{"formula": "the gas-phase reaction GaMe2(OtBu) → GaMe(OtBu) + Me", "xc": "a collision-limit estimate on PBE0-D3(BJ)", "remark": "not checked against measurements", "log10 of an upper bound on the high-pressure rate constant in s⁻¹ (200 °C)": -14.6, "log10 of an upper bound on the high-pressure rate constant in s⁻¹ (300 °C)": -8.8, "log10 of an upper bound on the high-pressure rate constant in s⁻¹ (400 °C)": -4.8}
{"formula": "N2H4* + O* → NH2NH* + OH* over Ru(0001) at an O precoverage of 9.8 per nm²", "case": "A = 1.02 nm²", "xc": "harmonic transition-state theory on optB88-vdW//rev-vdW-DF2", "remark": "the same calculation in rev-vdW-DF2 missed its lab check on clean surfaces' barriers; the layer rearranges into a higher form than its reference, and a lower one may exist", "log10 of the forward rate constant in s⁻¹ (200 °C, per site at unit coverages)": 5.6, "log10 of the forward rate constant in s⁻¹ (300 °C, per site at unit coverages)": 6.8, "log10 of the forward rate constant in s⁻¹ (400 °C, per site at unit coverages)": 7.7, "log10 of the backward rate constant in s⁻¹ (300 °C, per site at unit coverages)": 5.3}
{"formula": "orthorhombic YReB4", "sg": "Pbam", "case": "crystal structure from r2SCAN, cell edges c, a, b in order of increasing length", "xc": "hybrid DFT (HSE06)", "ballistic conductance per area (across the (001) plane) [×10¹⁵ S/m²]": 0.194, "ballistic conductance per area (across the (100) plane) [×10¹⁵ S/m²]": 0.245, "ballistic conductance per area (across the (010) plane) [×10¹⁵ S/m²]": 0.154, "ballistic conductance per area (across the (110) plane) [×10¹⁵ S/m²]": 0.230, "ballistic conductance per area (across the (101) plane) [×10¹⁵ S/m²]": 0.217, "ballistic conductance per area (across the (011) plane) [×10¹⁵ S/m²]": 0.195}
{"formula": "β-Si3N4", "sg": "P63/m", "case": "V on Si's site, charge -1, 2 unpaired electrons, no free-carrier scattering, 1e20 defects/cm³", "xc": "r²SCAN + T-matrix and Boltzmann transport", "remark": "this method missed its lab check on dopants that give free carriers; the defect's scattering is probably a little low; leaves out scattering by the defect's spin or reorientation; this method makes the pure crystal's conductivity far too high", "mean phonon-defect scattering rate from the force-constant change alone (2 THz) [ns⁻¹]": 0.89, "mean phonon-defect scattering rate from the force-constant change alone (3 THz) [ns⁻¹]": 13, "mean phonon-defect scattering rate from the force-constant change alone (4 THz) [ns⁻¹]": 22, "mean phonon-defect scattering rate from the force-constant change alone (6 THz) [ns⁻¹]": 170, "mean phonon-defect scattering rate from the force-constant change alone (8 THz) [ns⁻¹]": 160, "mean phonon-defect scattering rate from the force-constant change alone (12 THz) [ns⁻¹]": 110}